According to DFT-r2SCAN, Hf2ZrC2 (0001) [No. 166] (remark: on (0001), with the saddle 0.70 eV below the gas) has a barrier to splitting gaseous NH3 in r2SCAN of 0.00 eV.

According to DFT-r2SCAN, the (100) surface of CaCo2Si3 [Cmcm] (remark: on the CaSi side of (100), with the saddle 0.16 eV below the gas) has a barrier to splitting gaseous NH3 in r2SCAN of 0.00 eV.

At the DFT-r2SCAN level, Sc6CoBi2 (10-10) [No. 189] (remark: on (10−10), with the saddle 0.40 eV below the gas) shows a barrier to splitting gaseous NH3 in r2SCAN of 0.00 eV.

At the DFT-r2SCAN level, Sc2BiSe (10-10) [No. 187] (remark: on the Bi side of (10−10), with the saddle 0.57 eV below the gas) shows a barrier to splitting gaseous NH3 in r2SCAN of 0.00 eV.

According to DFT-r2SCAN, the (010) surface of CaNiAl4 [Cmcm] (remark: on (010), with the saddle 0.21 eV below the gas) has a barrier to splitting gaseous NH3 in r2SCAN of 0.00 eV.

At the DFT-r2SCAN level, MgCuSn (110) [No. 216] (remark: on (110), N next to Cu and Mg, H to Mg and Sn) shows a barrier to splitting gaseous NH3 in r2SCAN of 0.36 eV, a barrier to splitting adsorbed NH3 in r2SCAN of 1.38 eV, a transition-state energy for splitting NH3 in r2SCAN of 0.358 eV and an energy of NH3's fragments side by side in r2SCAN of -0.70 eV.